Simulation summary

With RPBE//rev-vdW-DF2, we obtain for CHCNH<sub>2</sub> adsorbate on Al/Cu-terminated θ-phase CuAl<sub>2</sub>(101) (remark: the same calculation in rev-vdW-DF2 missed its lab check on binding energies) a ΔG<sub>ads</sub> (harmonic approximation, 200 °C, 10 Pa) of -0.44 eV, a ΔG<sub>ads</sub> (harmonic approximation, 300 °C, 10 Pa) of -0.16 eV and a ΔG<sub>ads</sub> (harmonic approximation, 400 °C, 10 Pa) of 0.12 eV. With r²SCAN+rVV10//rev-vdW-DF2, we obtain for cyclic CH<sub>2</sub>CH<sub>2</sub>CH<sub>2</sub>CHCH adsorbed on the Rh(100) surface (remark: the same calculation in rev-vdW-DF2 missed its lab check on binding energies) a ΔG<sub>ads</sub> (harmonic approximation, 200 °C, 10 Pa) of -0.70 eV, a ΔG<sub>ads</sub> (harmonic approximation, 300 °C, 10 Pa) of -0.43 eV and a ΔG<sub>ads</sub> (harmonic approximation, 400 °C, 10 Pa) of -0.16 eV. Calculations on CH3CHNCH3 adsorbed on Al-terminated NiAl(100) with RPBE//rev-vdW-DF2 (remark: the same calculation in rev-vdW-DF2 missed its lab check on binding energies) yield a ΔG<sub>ads</sub> (harmonic approximation, 200 °C, 10 Pa) of -0.01 eV, a ΔG<sub>ads</sub> (harmonic approximation, 300 °C, 10 Pa) of 0.27 eV and a ΔG<sub>ads</sub> (harmonic approximation, 400 °C, 10 Pa) of 0.56 eV. With RPBE//rev-vdW-DF2, we obtain for AlBrCl2 adsorbed on Al-terminated D023-ZrAl3(110) (remark: the same calculation in rev-vdW-DF2 missed its lab check on binding energies) a ΔG<sub>ads</sub> (harmonic approximation, 200 °C, 10 Pa) of -0.07 eV, a ΔG<sub>ads</sub> (harmonic approximation, 300 °C, 10 Pa) of 0.19 eV and a ΔG<sub>ads</sub> (harmonic approximation, 400 °C, 10 Pa) of 0.45 eV. With r²SCAN+rVV10//rev-vdW-DF2, we obtain for H2 adsorbed on Al/Ru-terminated RuAl(110) (remark: the same calculation in rev-vdW-DF2 missed its lab check on binding energies; the slab's lower magnetic state isn't used) a ΔG<sub>ads</sub> (harmonic approximation, 200 °C, 10 Pa) of 0.00 eV, a ΔG<sub>ads</sub> (harmonic approximation, 300 °C, 10 Pa) of 0.19 eV and a ΔG<sub>ads</sub> (harmonic approximation, 400 °C, 10 Pa) of 0.38 eV. With r²SCAN+rVV10//rev-vdW-DF2, we obtain for adsorbed SiF<sub>2</sub> on Ir(100) (remark: the same calculation in rev-vdW-DF2 missed its lab check on binding energies) a ΔG<sub>ads</sub> (harmonic approximation, 200 °C, 10 Pa) of -2.70 eV, a ΔG<sub>ads</sub> (harmonic approximation, 300 °C, 10 Pa) of -2.44 eV and a ΔG<sub>ads</sub> (harmonic approximation, 400 °C, 10 Pa) of -2.19 eV. Calculations on adsorbed Al(CH<sub>3</sub>)F<sub>2</sub> on Pt(111) with optB88-vdW//rev-vdW-DF2 (remark: the same calculation in rev-vdW-DF2 missed its lab check on binding energies; a bond is so stretched that an adsorbate may be little more than its pieces) yield a ΔG<sub>ads</sub> (harmonic approximation, 200 °C, 10 Pa) of -0.47 eV, a ΔG<sub>ads</sub> (harmonic approximation, 300 °C, 10 Pa) of -0.21 eV and a ΔG<sub>ads</sub> (harmonic approximation, 400 °C, 10 Pa) of 0.04 eV.